We ran r2SCAN on GeNZr₃ (space group Cmcm) and found that its incompressibility is 166 GPa.
We ran r2SCAN on CoNiZr₂ (space group Amm2) and found that its incompressibility is 138 GPa.